Simulation summary

[r2SCAN+rVV10] LiSr4AsTe2Se (P63/mmc): shear modulus = 28 GPa, Young's modulus = 68 GPa
[DFT-r2SCAN] half-Heusler HfPtGe (F-43m), hydrogen at an interstitial site (remark: in a cell of 12 atoms): volume that one added H atom takes up = 1.9 Å³